DFT results

compound	symmetry	system	method	remark	result
Ti(0001) with a terrace I density of 3.4 per nm²	-	etch step *TiI + *I → TiI2(g) (the Ti is an adatom, and takes I from the terrace), 1.19 nm^2 surface supercell	r2SCAN+rVV10	not checked against measurements; r2SCAN+rVV10's magnetism here may be an artefact	reaction energy to the adsorbed product in its lowest form found -0.11 eV
the aqueous cleavage of the Mo-N bond of MoO2(OH)-NHMoO2OH (a cluster model of the oxidised surface of a nitride of Mo) by HF	-	3 further explicit waters, etchant at 1 mol/L, a path on which the metal first binds the new group	ωB97M-V/SMD//B3LYP-D4	this method missed its lab check; the metal has fewer neighbors than in many solids, so may react far more easily than its film; the metal may hold too few waters; ωB97M-V's barriers on metals are below measured ones; forms with a further bridge, which can be much lower, were left out	Gibbs free energy barrier at 25 °C (largest rise from the reactants or any preceding minimum) 20.7 kJ/mol; log10 of the Eyring rate constant per bond (s⁻¹) at 25 °C and 1 M etchant 9.2
monoclinic ZrO2	P21/c	Cl on O's site next to Nb on Zr's site, in its lowest form at each charge	HSE06	the supercell may bias an open shell's anisotropy; not checked against measurements	P_min (q = -1, EF at VBM), lowest principal value of the elastic dipole tensor Pij (P > 0 for expansion) -0.3 eV; elastic dipole P_mid (intermediate eigenvalue, positive for outward expansion of the crystal), charge -1, EF = VBM 8.0 eV; largest elastic dipole eigenvalue at charge -1, Fermi energy at the valence-band maximum (positive if the lattice expands) 17.1 eV
oxidative addition Mo(C6H6)(CO)2(g) + HI(g) → MoH(C6H6)I(CO)2(g)	-	-	ωB97M-V//ωB97X-D3(BJ)	this method missed its lab check on transition metals' reaction enthalpies; the path may end in a higher isomer of the product	enthalpy of reaction at 298 K -195.0 kJ/mol; molar Gibbs energy change on reaction at 100 °C and a pressure of 1 bar -139.9 kJ/mol; molar Gibbs energy change on reaction at 200 °C and a pressure of 1 bar -124.7 kJ/mol; molar Gibbs energy change on reaction at 300 °C and a pressure of 1 bar -109.5 kJ/mol; molar Gibbs energy change on reaction at 400 °C and a pressure of 1 bar -94.4 kJ/mol
OsAl	Pm-3m	Na migration by the vacancy mechanism, on Os's site, paired with a vacancy of Os, rich limits set by the pure elements or spontaneous vacancies, ignoring other compounds	PBEsol on r2SCAN geometries	the same calculation in r2SCAN missed its lab check; an upper bound; diffusion in real samples may be far faster	Ea for diffusion, equilibrium cv, Os-rich 4.06 eV; Ea for diffusion, equilibrium cv, Al-rich 3.36 eV
amorphous mixed oxide of indium, gallium and zinc in the atomic proportions 4:1:1	-	O atom (bonded to 4 In at 2.12 to 2.28 Å), pristine, quenched model 7	r2SCAN with semicore states	such values missed their lab check; a learned potential made the glass	NQCC C_Q for ¹⁷O 1.94 MHz
amorphous SiO2 with 4.1 OH per nm²	-	band of the bend of OH bonded to Si (mixed with the Si-O stretch of OH bonded to Si; umbrella of SiH3 bonded to O; the 2nd highest in wavenumber of 3 such; one mode per cell) at the reacting site after the step O-H* + SiH3(NiPr2) → O-SiH3* + HNiPr2, 1.5 nm² cell	rev-vdW-DF2	not checked against measurements; one small patch, and a learned potential made the glass; the product may have lower forms	IR band intensity per simulation cell (electric field along the surface normal) 160 km/mol
beta-gallium(III) oxide	-	Ir-on-Ga substitution, 6-fold O-coordinated Ga site, mean distance 2.00 Å, total magnetic moment 2 μB for q = +2 and 1 μB for q = +1	r2SCAN	such values missed their lab check	relaxation energy in charge state +2, from the equilibrium geometry of charge state +1 0.66 eV; Huang–Rhys factor on the q = +2 potential energy surface, starting from the q = +1 structure 12; ħΩ (charge +2, +2/+1 configuration coordinate) 42 meV; relaxation energy in charge state +1, from the equilibrium geometry of charge state +2 0.70 eV; Huang–Rhys factor on the q = +1 potential energy surface, starting from the q = +2 structure 13; ħΩ (charge +1, +2/+1 configuration coordinate) 44 meV
amorphous mixed oxide of indium, gallium and zinc in the atomic proportions 10:1:1	-	In atom (bonded to 6 O; 3.91 Å from the defect) at an O vacancy with one H 2.1 Å away (charge -1; as H on metal; the missing O was bonded to 3 In and 1 Zn; the metals nearest to the vacant site are In at 1.6 Å, In at 1.8 Å, Zn at 2.4 Å, In at 2.8 Å and In at 3.5 Å)	LAK on r2SCAN geometries	such values missed their lab check, which had only other elements; a learned potential made the glass; it may ionize in a larger cell; metals trap two of the electrons, and in HSE06 such forms are almost never as stable as charge +1	C_Q(¹¹⁵In) -309 MHz
bare Ta(110) surface	-	N atom (in C2H6N; bonded to 2 C, and to 2 Ta of the surface) of the adsorbed product of the step Ti(NMe2)4 → Ti(NMe2)3* + NMe2*, adsorbate coverage of 0.81 per nm²	r2SCAN ΔSCF on r2SCAN+rVV10 geometries	its lab check passed, but had no case like this; the product may have lower forms	BE(N 1s) relative to the Fermi edge with single-line experimental calibration 398.58 eV
surface reaction NH3* → NH2* + H* over Ru(10-15) at a chd coverage of 1.2 per nm²	-	1.69 nm² cell, chd: 1,3-cyclohexadiene	RPBE//rev-vdW-DF2	the clean surface's cell may differ in width	ETS(covered) − ETS(clean), both relative to the gas phase 0.50 eV
the transition state for diffusion of F into the Cu(111) surface	-	the most weakly bound atom of an adsorbed layer of 5.9 F atoms/nm² (3 per cell), with the others left on the surface, between its most stable site on the surface and that up to 2.15 Å deep	rev-vdW-DF2	the saddle leads to a state with another adatom moved	largest shift in a host atom's position caused by all fluorine atoms in the cell 1.27 Å; host-lattice strain energy per cell due to all F atoms 1.61 eV
clean (100) facet of MgO	-	ordered monolayer of the phosphonic acid C10H6F17O3P (R-PO(OH)2 → RPO3H* + H*, R = 1H,1H,2H,2H-perfluorodecyl, H* on a surface anion), 3.25 molecules/nm², 2 per cell	BEEF-vdW on rev-vdW-DF2 geometries	this kind of calculation missed its lab check; such changes were mostly too negative	vacuum level shift ΔE_vac on coating, excluding band bending 2.73 eV
bare, unpassivated (001) surface of the C54 polymorph of TiSi2	-	surface Ti atom (bonded to 8 Si, and to 2 C of the adsorbate; level with the adsorbate-free surface's top heavy atom) beside intact adsorbed C2H2, adsorbate coverage of 0.64 per nm²	r2SCAN ΔSCF on r2SCAN+rVV10 geometries	its lab check passed, but had no case like this; the thin slab distorts; the surface is metastable, as it has a lower form; its calibration, in a metal, may not carry over	BE(Ti 2p3/2) relative to the Fermi edge with single-line experimental calibration 453.69 eV
a shorted capacitor of polar (Pca21) Hf0.5Zr0.5O2 (001) between Ti-ended TiN(111) electrodes	-	8 cation planes thick, ordered alloy, rock-salt TiN strained to fit the film, abrupt single-domain model, polarization counted from cubic fluorite, with Hf in place of all the outermost cations at its top interface, polarized toward the top interface, at the interface that the polarization points away from	r2SCAN+rVV10	not checked against measurements	2D density of Hf(film)···Ti(electrode) close contacts 12.6 per nm²; length of the shortest contact between hafnium in the film and titanium in the electrode 2.94 Å; average Hf–Ti contact length (Hf in the film, Ti in the electrode) 3.40 Å
amorphous ternary oxide containing indium and gallium in a mole ratio of 3 to 1	-	Ga atom (neighbours O at 1.91, 1.94, 2.01 and 2.11 Å; H at 1.60 Å; nearest metal Ga at 3.11 Å; 1.6 Å from the defect) at interstitial H (charge -1; as H on metal; nearest metals Ga at 1.6 Å, Ga at 2.9 Å, In at 2.9 Å, In at 3.0 Å and Ga at 3.2 Å)	r2SCAN	such values missed their lab check; a learned potential made the glass; usually not the lowest form at this charge	⁷¹Ga quadrupole coupling C_Q (eQV_zz/h) 17.2 MHz; ηQ 0.26